formula; space group; method; result
MoFeGe; F-43m; DFT-r2SCAN; "mean on site force constant (Mo) 264 N/m; mean on site force constant (Fe) 272 N/m; mean on site force constant (Ge) 199 N/m"
Y2Pd2In; P4/mbm; DFT-r2SCAN; "mean on site force constant (Y) 89 N/m; mean on site force constant (Pd) 71 N/m; mean on site force constant (In) 59 N/m"
ZnTiN2; I-42d; DFT-r2SCAN; "mean on site force constant (Zn) 136 N/m; mean on site force constant (Ti) 413 N/m; mean on site force constant (N) 252 N/m"
ordered Ge0.25Si0.75; P-4m2; DFT-r2SCAN; "mean on site force constant (Ge) 206 N/m; mean on site force constant (Si) 215 N/m"
Sc8N5; R-3m; DFT-r2SCAN; "mean on site force constant (Sc) 187 N/m; mean on site force constant (N) 179 N/m"
A-site-ordered spinel CuInCr4S8; -; DFT-r2SCAN; "mean on site force constant (Cu) 62 N/m; mean on site force constant (In) 174 N/m; mean on site force constant (Cr) 188 N/m; mean on site force constant (S) 160 N/m"
Sr4BiPO; I4mm; r2SCAN+rVV10; "mean on site force constant (Sr) 80 N/m; mean on site force constant (Bi) 68 N/m; mean on site force constant (P) 61 N/m; mean on site force constant (O) 112 N/m"
Ho2O2(SO4); C2/c; DFT-r2SCAN; "mean on site force constant (Ho) 226 N/m; mean on site force constant (S) 1266 N/m; mean on site force constant (O) 316 N/m"
L-SbOF; Pnma; r2SCAN+rVV10; "mean on site force constant (Sb) 301 N/m; mean on site force constant (O) 208 N/m; mean on site force constant (F) 105 N/m"
CsErP2O7; P2_1/c; DFT-r2SCAN; "mean on site force constant (Cs) 30 N/m; mean on site force constant (Er) 273 N/m; mean on site force constant (P) 1030 N/m; mean on site force constant (O) 358 N/m"
InBr3; C2/m; r2SCAN+rVV10; "mean on site force constant (In) 131 N/m; mean on site force constant (Br) 71 N/m"
Ga2SeS2; Imm2; DFT-r2SCAN; "mean on site force constant (Ga) 171 N/m; mean on site force constant (Se) 139 N/m; mean on site force constant (S) 147 N/m"